Within LDA, corundum-type V2O3 (R-3c) is found to have a D(E) averaged from about 0.4 eV below to about 0.4 eV above EF of 0.827 states/eV per atom, a spin polarization near the Fermi level of 46.84 % and a largest on-site spin moment of 1.108 μB. In experiments on it, the ordered moment is 1.2 μB (for V).

Within rVV10, a two-dimensional (2D) nanosheet of TiCl3 (titanium trichloride) (C2/c) (1-layer slab) is found to have a workfunction of 5.36 eV.